{"compound": "ScTaSi2O8", "space_group": "I-4m2, tetragonal", "system": "at 600 K", "method": "r2SCAN", "phonon frequency at which cumulative κ_lat reaches 50% of the total [1/cm]": 94, "phonon frequency at which cumulative κ_lat reaches 90% of the total [1/cm]": 345}
{"compound": "KSnSb", "space_group": "P63mc", "system": "at 300 K", "method": "r²SCAN+rVV10", "phonon frequency at which cumulative κ_lat reaches 50% of the total [1/cm]": 34, "phonon frequency at which cumulative κ_lat reaches 90% of the total [1/cm]": 59}
{"compound": "GaVO4", "space_group": "Cmcm, orthorhombic", "system": "at 300 K", "method": "r2SCAN", "phonon frequency at which cumulative κ_lat reaches 50% of the total [1/cm]": 78, "phonon frequency at which cumulative κ_lat reaches 90% of the total [1/cm]": 224}
{"compound": "LaFeN2", "space_group": "P3_121, trigonal", "system": "at 300 K", "method": "r2SCAN", "phonon frequency at which cumulative κ_lat reaches 50% of the total [1/cm]": 54, "phonon frequency at which cumulative κ_lat reaches 90% of the total [1/cm]": 104}
{"compound": "Ca2SnS4", "space_group": "Pnma, orthorhombic", "system": "at 600 K", "method": "r²SCAN+rVV10", "phonon frequency at which cumulative κ_lat reaches 50% of the total [1/cm]": 38, "phonon frequency at which cumulative κ_lat reaches 90% of the total [1/cm]": 112}
{"compound": "Cd4Te2SeS", "space_group": "I-42m, tetragonal", "system": "at 300 K", "method": "r²SCAN+rVV10", "phonon frequency at which cumulative κ_lat reaches 50% of the total [1/cm]": 23, "phonon frequency at which cumulative κ_lat reaches 90% of the total [1/cm]": 64}
{"compound": "Cu2BeSnS4", "space_group": "I-42m", "system": "at 300 K", "method": "r2SCAN", "phonon frequency at which cumulative κ_lat reaches 50% of the total [1/cm]": 40, "phonon frequency at which cumulative κ_lat reaches 90% of the total [1/cm]": 74}
{"compound": "ZnWN2", "space_group": "P63mc", "system": "at 300 K", "method": "r2SCAN", "phonon frequency at which cumulative κ_lat reaches 50% of the total [1/cm]": 130, "phonon frequency at which cumulative κ_lat reaches 90% of the total [1/cm]": 207}
{"compound": "NdAsO4", "space_group": "I41/a", "system": "at 600 K", "method": "r2SCAN", "phonon frequency at which cumulative κ_lat reaches 50% of the total [1/cm]": 71, "phonon frequency at which cumulative κ_lat reaches 90% of the total [1/cm]": 199}
{"compound": "Ca3GeN3", "space_group": "R-3, rhombohedral", "system": "at 300 K", "method": "r2SCAN", "phonon frequency at which cumulative κ_lat reaches 50% of the total [1/cm]": 71, "phonon frequency at which cumulative κ_lat reaches 90% of the total [1/cm]": 183}
{"compound": "Ba2SrBi2", "space_group": "Cmc2_1, orthorhombic", "system": "at 600 K", "method": "r²SCAN+rVV10", "phonon frequency at which cumulative κ_lat reaches 50% of the total [1/cm]": 19, "phonon frequency at which cumulative κ_lat reaches 90% of the total [1/cm]": 54}
{"compound": "LiMgAlH6", "space_group": "P321", "system": "at 600 K", "method": "r2SCAN", "phonon frequency at which cumulative κ_lat reaches 50% of the total [1/cm]": 92, "phonon frequency at which cumulative κ_lat reaches 90% of the total [1/cm]": 175}
{"compound": "MgNiO3", "space_group": "R-3, rhombohedral", "system": "at 300 K", "method": "r²SCAN+U", "phonon frequency at which cumulative κ_lat reaches 50% of the total [1/cm]": 112, "phonon frequency at which cumulative κ_lat reaches 90% of the total [1/cm]": 275}
{"compound": "half-Heusler FeTiTe", "system": "at 300 K", "method": "r2SCAN", "phonon frequency at which cumulative κ_lat reaches 50% of the total [1/cm]": 88, "phonon frequency at which cumulative κ_lat reaches 90% of the total [1/cm]": 225}
{"compound": "HfVBr6", "space_group": "P-31m, trigonal", "system": "at 300 K", "method": "r²SCAN+U+rVV10", "phonon frequency at which cumulative κ_lat reaches 50% of the total [1/cm]": 35, "phonon frequency at which cumulative κ_lat reaches 90% of the total [1/cm]": 73}
{"compound": "Ba2SrSeO6", "space_group": "Fm-3m", "system": "at 600 K", "method": "r2SCAN", "phonon frequency at which cumulative κ_lat reaches 50% of the total [1/cm]": 79, "phonon frequency at which cumulative κ_lat reaches 90% of the total [1/cm]": 310}
{"compound": "Ca5GeBr12", "space_group": "C2/m, monoclinic", "system": "at 300 K", "method": "r²SCAN+rVV10", "phonon frequency at which cumulative κ_lat reaches 50% of the total [1/cm]": 35, "phonon frequency at which cumulative κ_lat reaches 90% of the total [1/cm]": 80}
{"compound": "MgMo2O4", "space_group": "Fd-3m, cubic", "system": "at 300 K", "method": "r²SCAN+U", "phonon frequency at which cumulative κ_lat reaches 50% of the total [1/cm]": 67, "phonon frequency at which cumulative κ_lat reaches 90% of the total [1/cm]": 149}
{"compound": "Ba2MnTeO6", "space_group": "Fm-3m, cubic", "system": "at 300 K", "method": "r²SCAN+U", "phonon frequency at which cumulative κ_lat reaches 50% of the total [1/cm]": 78, "phonon frequency at which cumulative κ_lat reaches 90% of the total [1/cm]": 180}
{"compound": "Ba5CrN5", "space_group": "C2/m, monoclinic", "system": "at 300 K", "method": "r²SCAN+rVV10", "phonon frequency at which cumulative κ_lat reaches 50% of the total [1/cm]": 30, "phonon frequency at which cumulative κ_lat reaches 90% of the total [1/cm]": 73}
{"compound": "Si2BP", "space_group": "I-42d, tetragonal", "system": "at 600 K", "method": "r2SCAN", "phonon frequency at which cumulative κ_lat reaches 50% of the total [1/cm]": 131, "phonon frequency at which cumulative κ_lat reaches 90% of the total [1/cm]": 272}
{"compound": "TiSe3", "space_group": "P21/m", "system": "at 300 K", "method": "r²SCAN+rVV10", "phonon frequency at which cumulative κ_lat reaches 50% of the total [1/cm]": 54, "phonon frequency at which cumulative κ_lat reaches 90% of the total [1/cm]": 110}
{"compound": "AgGe2As3", "space_group": "Cc, monoclinic", "system": "at 300 K", "method": "r2SCAN", "phonon frequency at which cumulative κ_lat reaches 50% of the total [1/cm]": 29, "phonon frequency at which cumulative κ_lat reaches 90% of the total [1/cm]": 95}
{"compound": "GaS", "space_group": "P-6m2", "system": "at 300 K", "method": "r²SCAN+rVV10", "phonon frequency at which cumulative κ_lat reaches 50% of the total [1/cm]": 70, "phonon frequency at which cumulative κ_lat reaches 90% of the total [1/cm]": 130}
{"compound": "Ca2NiWO6", "space_group": "P2_1/c, monoclinic", "system": "at 600 K", "method": "r²SCAN+U", "phonon frequency at which cumulative κ_lat reaches 50% of the total [1/cm]": 72, "phonon frequency at which cumulative κ_lat reaches 90% of the total [1/cm]": 229}
{"compound": "La4N2Se3", "space_group": "C2/c, monoclinic", "system": "at 600 K", "method": "r²SCAN+rVV10", "phonon frequency at which cumulative κ_lat reaches 50% of the total [1/cm]": 44, "phonon frequency at which cumulative κ_lat reaches 90% of the total [1/cm]": 152}
{"compound": "Ag2Mn(BO3)2", "space_group": "R-3", "system": "at 300 K", "method": "r²SCAN+U", "phonon frequency at which cumulative κ_lat reaches 50% of the total [1/cm]": 63, "phonon frequency at which cumulative κ_lat reaches 90% of the total [1/cm]": 320}
{"compound": "CaMgSi", "space_group": "Pnma, orthorhombic", "system": "at 600 K", "method": "r2SCAN", "phonon frequency at which cumulative κ_lat reaches 50% of the total [1/cm]": 89, "phonon frequency at which cumulative κ_lat reaches 90% of the total [1/cm]": 202}
{"compound": "BaLaBiNiO6", "space_group": "P1, triclinic", "system": "at 300 K", "method": "r²SCAN+U", "phonon frequency at which cumulative κ_lat reaches 50% of the total [1/cm]": 45, "phonon frequency at which cumulative κ_lat reaches 90% of the total [1/cm]": 142}
{"compound": "In2Te5(I)", "system": "at 600 K", "method": "r²SCAN+rVV10", "phonon frequency at which cumulative κ_lat reaches 50% of the total [1/cm]": 25, "phonon frequency at which cumulative κ_lat reaches 90% of the total [1/cm]": 65}
{"compound": "ordered BaTe0.5S0.5", "space_group": "R-3m, rhombohedral", "system": "at 600 K", "method": "r²SCAN+rVV10", "phonon frequency at which cumulative κ_lat reaches 50% of the total [1/cm]": 43, "phonon frequency at which cumulative κ_lat reaches 90% of the total [1/cm]": 85}
{"compound": "BaMg2Ga2N4", "space_group": "Cm", "system": "at 300 K", "method": "r2SCAN", "phonon frequency at which cumulative κ_lat reaches 50% of the total [1/cm]": 59, "phonon frequency at which cumulative κ_lat reaches 90% of the total [1/cm]": 228}